Within r2SCAN+rVV10, Al-doped SiO2 glass (18 cation % Al) (remark: a learned potential made the glass) is found to have a vibrational specific heat (harmonic, T = 100 K) of 0.265 J/(g K), a vibrational specific heat (harmonic, T = 150 K) of 0.418 J/(g K), a vibrational specific heat (harmonic, T = 200 K) of 0.547 J/(g K), a vibrational specific heat (harmonic, T = 250 K) of 0.654 J/(g K), a vibrational specific heat (harmonic, T = 300 K) of 0.745 J/(g K) and a vibrational specific heat (harmonic, T = 400 K) of 0.882 J/(g K).

Zn-Si-O glass (cation ratio Zn:Si = 70:30) was studied in r2SCAN+rVV10 (remark: a learned potential made the glass), where its vibrational specific heat (harmonic, T = 500 K) equals 0.661 J/(g K) and its vibrational specific heat (harmonic, T = 600 K) equals 0.688 J/(g K).

amorphous Ta69Ga26Bi5 oxide was studied in r2SCAN+rVV10 (remark: a learned potential made the glass), where its vibrational specific heat (harmonic, T = 500 K) equals 0.371 J/(g K) and its vibrational specific heat (harmonic, T = 600 K) equals 0.385 J/(g K).

Ga-Sn-Zn-O glass (cation ratio Ga:Sn:Zn = 46:44:10) was studied in r2SCAN+rVV10 (remark: a learned potential made the glass), where its vibrational specific heat (harmonic, T = 500 K) equals 0.504 J/(g K) and its vibrational specific heat (harmonic, T = 600 K) equals 0.521 J/(g K).

Hf21.6Al19.9O29.2N29.2 glass was studied in r2SCAN+rVV10 (remark: a learned potential made the glass), where its vibrational specific heat (harmonic, T = 500 K) equals 0.408 J/(g K) and its vibrational specific heat (harmonic, T = 600 K) equals 0.426 J/(g K).

silicon-arsenic-selenium glass (16 at.% Si, 22 at.% As and 62 at.% Se) was studied in r2SCAN+rVV10 (remark: a learned potential made the glass), where its vibrational specific heat (harmonic, T = 500 K) equals 0.345 J/(g K) and its vibrational specific heat (harmonic, T = 600 K) equals 0.349 J/(g K).

Within r2SCAN+rVV10, Si:H glass (42 at.% H, mass density 1.776 g cm⁻³) (remark: a learned potential made the glass) is found to have a vibrational specific heat (harmonic, T = 100 K) of 0.346 J/(g K), a vibrational specific heat (harmonic, T = 150 K) of 0.533 J/(g K), a vibrational specific heat (harmonic, T = 200 K) of 0.694 J/(g K), a vibrational specific heat (harmonic, T = 250 K) of 0.822 J/(g K), a vibrational specific heat (harmonic, T = 300 K) of 0.919 J/(g K) and a vibrational specific heat (harmonic, T = 400 K) of 1.05 J/(g K).

Within r2SCAN+rVV10, germanium-tellurium-selenium glass (14 at.% Ge, 73 at.% Te and 13 at.% Se) (remark: a learned potential made the glass) is found to have a vibrational specific heat (harmonic, T = 100 K) of 0.177 J/(g K), a vibrational specific heat (harmonic, T = 150 K) of 0.197 J/(g K), a vibrational specific heat (harmonic, T = 200 K) of 0.206 J/(g K), a vibrational specific heat (harmonic, T = 250 K) of 0.211 J/(g K), a vibrational specific heat (harmonic, T = 300 K) of 0.213 J/(g K) and a vibrational specific heat (harmonic, T = 400 K) of 0.216 J/(g K).

Zr-Hf-Ti-La-O glass (cation ratio Zr:Hf:Ti:La = 39:35:17:9) was studied in r2SCAN+rVV10 (remark: a learned potential made the glass), where its vibrational specific heat (harmonic, T = 500 K) equals 0.439 J/(g K) and its vibrational specific heat (harmonic, T = 600 K) equals 0.454 J/(g K).

Al-La-Y-Ti-O glass (cation ratio Al:La:Y:Ti = 50:30:13:7) was studied in r2SCAN+rVV10 (remark: a learned potential made the glass), where its vibrational specific heat (harmonic, T = 100 K) equals 0.196 J/(g K), its vibrational specific heat (harmonic, T = 150 K) equals 0.297 J/(g K), its vibrational specific heat (harmonic, T = 200 K) equals 0.378 J/(g K), its vibrational specific heat (harmonic, T = 250 K) equals 0.440 J/(g K), its vibrational specific heat (harmonic, T = 300 K) equals 0.487 J/(g K) and its vibrational specific heat (harmonic, T = 400 K) equals 0.549 J/(g K).

Si25.7Al11O53.8N9.5 glass was studied in r2SCAN+rVV10 (remark: a learned potential made the glass), where its vibrational specific heat (harmonic, T = 100 K) equals 0.237 J/(g K), its vibrational specific heat (harmonic, T = 150 K) equals 0.395 J/(g K), its vibrational specific heat (harmonic, T = 200 K) equals 0.531 J/(g K), its vibrational specific heat (harmonic, T = 250 K) equals 0.646 J/(g K), its vibrational specific heat (harmonic, T = 300 K) equals 0.742 J/(g K) and its vibrational specific heat (harmonic, T = 400 K) equals 0.885 J/(g K).

ITO glass (Sn:In = 68:32) was studied in r2SCAN+rVV10 (remark: a learned potential made the glass), where its vibrational specific heat (harmonic, T = 100 K) equals 0.156 J/(g K), its vibrational specific heat (harmonic, T = 150 K) equals 0.232 J/(g K), its vibrational specific heat (harmonic, T = 200 K) equals 0.291 J/(g K), its vibrational specific heat (harmonic, T = 250 K) equals 0.336 J/(g K), its vibrational specific heat (harmonic, T = 300 K) equals 0.368 J/(g K) and its vibrational specific heat (harmonic, T = 400 K) equals 0.409 J/(g K).

Within r2SCAN+rVV10, IGTO glass (In:Sn:Ga = 58:33:9) (remark: a learned potential made the glass) is found to have a vibrational specific heat (harmonic, T = 500 K) of 0.432 J/(g K) and a vibrational specific heat (harmonic, T = 600 K) of 0.446 J/(g K).

Within r2SCAN+rVV10, La-Al-Hf-Si-O glass (cation ratio La:Al:Hf:Si = 41:28:17:14) (remark: a learned potential made the glass) is found to have a vibrational specific heat (harmonic, T = 500 K) of 0.464 J/(g K) and a vibrational specific heat (harmonic, T = 600 K) of 0.481 J/(g K).

germanium-arsenic-selenium glass (27 at.% Ge, 38 at.% As and 35 at.% Se) was studied in r2SCAN+rVV10 (remark: a learned potential made the glass), where its vibrational specific heat (harmonic, T = 500 K) equals 0.323 J/(g K) and its vibrational specific heat (harmonic, T = 600 K) equals 0.325 J/(g K).

Within r2SCAN+rVV10, Ti-Bi-O glass (cation ratio Ti:Bi = 67:33) (remark: a learned potential made the glass) is found to have a vibrational specific heat (harmonic, T = 100 K) of 0.175 J/(g K), a vibrational specific heat (harmonic, T = 150 K) of 0.260 J/(g K), a vibrational specific heat (harmonic, T = 200 K) of 0.327 J/(g K), a vibrational specific heat (harmonic, T = 250 K) of 0.376 J/(g K), a vibrational specific heat (harmonic, T = 300 K) of 0.412 J/(g K) and a vibrational specific heat (harmonic, T = 400 K) of 0.457 J/(g K).

amorphous Si67La20Al13 oxide was studied in r2SCAN+rVV10 (remark: a learned potential made the glass), where its vibrational specific heat (harmonic, T = 100 K) equals 0.226 J/(g K), its vibrational specific heat (harmonic, T = 150 K) equals 0.339 J/(g K), its vibrational specific heat (harmonic, T = 200 K) equals 0.431 J/(g K), its vibrational specific heat (harmonic, T = 250 K) equals 0.507 J/(g K), its vibrational specific heat (harmonic, T = 300 K) equals 0.569 J/(g K) and its vibrational specific heat (harmonic, T = 400 K) equals 0.662 J/(g K).

amorphous Zn72Ge28 oxide was studied in r2SCAN+rVV10 (remark: a learned potential made the glass), where its vibrational specific heat (harmonic, T = 100 K) equals 0.236 J/(g K), its vibrational specific heat (harmonic, T = 150 K) equals 0.332 J/(g K), its vibrational specific heat (harmonic, T = 200 K) equals 0.404 J/(g K), its vibrational specific heat (harmonic, T = 250 K) equals 0.458 J/(g K), its vibrational specific heat (harmonic, T = 300 K) equals 0.498 J/(g K) and its vibrational specific heat (harmonic, T = 400 K) equals 0.550 J/(g K).

amorphous Ge86Ti14 oxide was studied in r2SCAN+rVV10 (remark: a learned potential made the glass), where its vibrational specific heat (harmonic, T = 100 K) equals 0.229 J/(g K), its vibrational specific heat (harmonic, T = 150 K) equals 0.329 J/(g K), its vibrational specific heat (harmonic, T = 200 K) equals 0.408 J/(g K), its vibrational specific heat (harmonic, T = 250 K) equals 0.470 J/(g K), its vibrational specific heat (harmonic, T = 300 K) equals 0.520 J/(g K) and its vibrational specific heat (harmonic, T = 400 K) equals 0.589 J/(g K).

Si0.2C0.529N0.271:H glass (15 at.% H, mass density 3.127 g cm⁻³) was studied in r2SCAN+rVV10 (remark: a learned potential made the glass; the glass is under strong stress; the alloy has partly unmixed), where its vibrational specific heat (harmonic, T = 500 K) equals 1.12 J/(g K) and its vibrational specific heat (harmonic, T = 600 K) equals 1.26 J/(g K).

non-crystalline iron-tantalum-boron-carbon (67 at.% Fe, 5 at.% Ta, 22 at.% B and 6 at.% C) was studied in DFT-r2SCAN (remark: a learned potential made the glass), where its vibrational specific heat (harmonic, T = 500 K) equals 0.467 J/(g K) and its vibrational specific heat (harmonic, T = 600 K) equals 0.477 J/(g K).

Within r2SCAN+rVV10, IZO glass (In:Zn = 91:9) (remark: a learned potential made the glass) is found to have a vibrational specific heat (harmonic, T = 500 K) of 0.419 J/(g K) and a vibrational specific heat (harmonic, T = 600 K) of 0.430 J/(g K).

amorphous Ga50Zn27In23 oxide was studied in r2SCAN+rVV10 (remark: a learned potential made the glass), where its vibrational specific heat (harmonic, T = 500 K) equals 0.526 J/(g K) and its vibrational specific heat (harmonic, T = 600 K) equals 0.543 J/(g K).

Within r2SCAN+rVV10, Hf-Ta-Al-Zr-O glass (cation ratio Hf:Ta:Al:Zr = 36:29:18:17) (remark: a learned potential made the glass) is found to have a vibrational specific heat (harmonic, T = 500 K) of 0.394 J/(g K) and a vibrational specific heat (harmonic, T = 600 K) of 0.409 J/(g K).

Within r2SCAN+rVV10, Sn-Zn-W-O glass (cation ratio Sn:Zn:W = 65:22:13) (remark: a learned potential made the glass) is found to have a vibrational specific heat (harmonic, T = 100 K) of 0.162 J/(g K), a vibrational specific heat (harmonic, T = 150 K) of 0.239 J/(g K), a vibrational specific heat (harmonic, T = 200 K) of 0.297 J/(g K), a vibrational specific heat (harmonic, T = 250 K) of 0.342 J/(g K), a vibrational specific heat (harmonic, T = 300 K) of 0.375 J/(g K) and a vibrational specific heat (harmonic, T = 400 K) of 0.417 J/(g K).

Within r2SCAN+rVV10, amorphous Sb34P14Te52 (remark: a learned potential made the glass) is found to have a vibrational specific heat (harmonic, T = 100 K) of 0.175 J/(g K), a vibrational specific heat (harmonic, T = 150 K) of 0.196 J/(g K), a vibrational specific heat (harmonic, T = 200 K) of 0.206 J/(g K), a vibrational specific heat (harmonic, T = 250 K) of 0.211 J/(g K), a vibrational specific heat (harmonic, T = 300 K) of 0.214 J/(g K) and a vibrational specific heat (harmonic, T = 400 K) of 0.218 J/(g K).

(Si0.42Ti0.32Ge0.26)O2 glass was studied in r2SCAN+rVV10 (remark: a learned potential made the glass), where its vibrational specific heat (harmonic, T = 500 K) equals 0.794 J/(g K) and its vibrational specific heat (harmonic, T = 600 K) equals 0.836 J/(g K).

Within r2SCAN+rVV10, amorphous Ta85W15 oxide (remark: a learned potential made the glass) is found to have a vibrational specific heat (harmonic, T = 100 K) of 0.131 J/(g K), a vibrational specific heat (harmonic, T = 150 K) of 0.190 J/(g K), a vibrational specific heat (harmonic, T = 200 K) of 0.235 J/(g K), a vibrational specific heat (harmonic, T = 250 K) of 0.269 J/(g K), a vibrational specific heat (harmonic, T = 300 K) of 0.295 J/(g K) and a vibrational specific heat (harmonic, T = 400 K) of 0.330 J/(g K).

Hf-Zn-O glass (cation ratio Hf:Zn = 70:30) was studied in r2SCAN+rVV10 (remark: a learned potential made the glass), where its vibrational specific heat (harmonic, T = 500 K) equals 0.353 J/(g K) and its vibrational specific heat (harmonic, T = 600 K) equals 0.364 J/(g K).

Within DFT-r2SCAN, non-crystalline molybdenum-nickel-cobalt (55 at.% Mo, 34 at.% Ni and 11 at.% Co) (remark: a learned potential made the glass; some cells are partly ordered) is found to have a vibrational specific heat (harmonic, T = 500 K) of 0.307 J/(g K) and a vibrational specific heat (harmonic, T = 600 K) of 0.309 J/(g K).

an amorphous solid of 13.0% La2O3, 24.0% B2O3, 10.0% SiO2, 53.0% MgO by moles was studied in r2SCAN+rVV10 (remark: a learned potential made the glass), where its vibrational specific heat (harmonic, T = 500 K) equals 0.756 J/(g K) and its vibrational specific heat (harmonic, T = 600 K) equals 0.796 J/(g K).

Within r2SCAN+rVV10, B-Si-P-O glass (cation ratio B:Si:P = 45:32:23) (remark: a learned potential made the glass; the cells have voids) is found to have a vibrational specific heat (harmonic, T = 100 K) of 0.282 J/(g K), a vibrational specific heat (harmonic, T = 150 K) of 0.431 J/(g K), a vibrational specific heat (harmonic, T = 200 K) of 0.563 J/(g K), a vibrational specific heat (harmonic, T = 250 K) of 0.677 J/(g K), a vibrational specific heat (harmonic, T = 300 K) of 0.776 J/(g K) and a vibrational specific heat (harmonic, T = 400 K) of 0.934 J/(g K).